DFT results

crystal & symmetry & system & functional & remark & energy of formation [eV] \\
\hline
In$_{3}$Te$_{4}$ & Fd-3m & neutral tellurium-on-indium antisite (Te$_{\mathrm{In}}$) (6-fold site), supercell of 28 atoms, under indium-rich conditions & PBEsol & - & 1.88 \\
Al$_{3}$LuO$_{6}$ & R3 & neutral lutetium vacancy defect (Vac$_{\mathrm{Lu}}$), 40-atom host supercell, chemical potentials taken from the elemental phases & MACE-MPA-0 (machine-learned potential) & - & 11.42 \\
AgLa$_{3}$SiS$_{7}$ & P6$_{3}$ & neutral interstitial argon (Ar$_{\mathrm{i}}$), 24-atom host supercell, chemical potentials taken from the elemental phases & r2SCAN & - & 3.02 \\
ZnMgO$_{2}$ & P3m1 & neutral zinc vacancy defect (Vac$_{\mathrm{Zn}}$), 36-atom host supercell, chemical potentials taken from the elemental phases & optB88-vdW & doubtful: it includes the strain energy of another functional's geometry & 5.91 \\
antifluorite potassium oxide & - & neutral potassium vacancy defect (Vac$_{\mathrm{K}}$), supercell of 48 atoms, under potassium-rich conditions & SevenNet-l3i5 (machine-learned potential) & - & 0.81 \\
BiSbTe$_{3}$ & R3m & neutral antimony-on-tellurium antisite (Sb$_{\mathrm{Te}}$) (next to 3 Bi), 35-atom host supercell, chemical potentials taken from the elemental phases & PBE+D3(BJ) & doubtful & 0.70 \\
GeSi$_{3}$ & P3m1 & neutral germanium vacancy defect (Vac$_{\mathrm{Ge}}$), supercell of 36 atoms, under germanium-rich conditions & LDA & - & 3.18 \\
CuAu-I ordered GaInAs$_{2}$ & P-4m2 & neutral gallium vacancy defect (Vac$_{\mathrm{Ga}}$), 32-atom host supercell, chemical potentials taken from the elemental phases & PET-OMat-S (machine-learned potential) & - & 2.90 \\